Computed values

* Sc3Cu (Pnma), (100)-oriented surface, 9.2 Å slab: r2SCAN work function 2.57 eV
* MgPdGa (I4mm), (100)-oriented surface, 4.9 Å slab: PBEsol work function 4.11 eV
* YCoGe2 (Cmcm), (001) surface, 4.1 Å film: HSE06 work function 4.15 eV
* ScRu2P2 (I4/mmm), (100) surface, 7.9 Å film: HSE06 work function 4.51 eV
* Pt2In3, (0001)-cut slab, thickness ≈ 11 Å, Zn substituted for the outermost In: OFR2 work function 4.57 eV
* Pd4BiAs3 (Imm2), (010)-oriented surface, 6.0 Å slab: TM work function 5.00 eV
* LaPtAs (P-6m2), (11-20) surface, 6.5 Å film: r2SCAN (remark: doubtful) work function 3.58 eV
* ZrMnP (Pnma), (010)-oriented surface, 7.2 Å slab: HSE06 (remark: doubtful) work function 3.89 eV
* IrCuZnGa (I-4m2), (100)-oriented surface, 9.5 Å slab: PBEsol work function 4.58 eV
* RuAsTe (P2_1/c), (001)-oriented surface, 5.9 Å slab: PBEsol work function 4.80 eV
* Pd2AgCu3, (101)-cut slab, t_film ≈ 8 Å, surface ∥ parent {310}_cubic, outermost Cu → Li: r2SCAN work function 3.64 eV
* LaCoSb2 (P4/nmm), (100) surface, 10.9 Å film: r2SCAN work function 3.96 eV
* hafnium diboride (HfB2), (10-11)-cut slab, with a thickness of about 15 Å: HSE06 work function 4.31 eV
* NiSn6Bi (C2/m), (110)-oriented surface, 3.4 Å slab: HSE06 (remark: doubtful) work function 4.51 eV
* RhCo2Ni (I4/mmm), (100) surface, 7.1 Å film: PBEsol work function 4.86 eV
* Pd5Zn (P-62m), (10-10) surface, 16.3 Å film: HSE06 work function 4.68 eV
* Pt8Ge (I4/mmm), (110)-oriented surface, 11.7 Å slab: r2SCAN+SOC work function 5.52 eV
* Hf2Sn (I4/mcm), (100)-oriented surface, 13.6 Å slab: PBEsol work function 3.53 eV
* Hf3Ir2RhAl3 (P-62m), (10-10)-oriented surface, 18.6 Å slab: r2SCAN work function 4.19 eV
* Mn2Ge (P6_3/mmc), (10-10)-oriented surface, 3.6 Å slab: PBEsol work function 4.39 eV
* ScInAl, (11-20)-cut slab, with a thickness of about 14 Å: PBEsol work function 4.26 eV
* Pd7Al3 (C2/m), (110)-oriented surface, 3.9 Å slab: PBEsol work function 4.81 eV
* ZrAuGa, (11-20)-cut slab, with a thickness of about 9 Å: r2SCAN work function 4.57 eV
* V3Mo (Cmcm), (010) surface, 12.6 Å film: r2SCAN work function 4.74 eV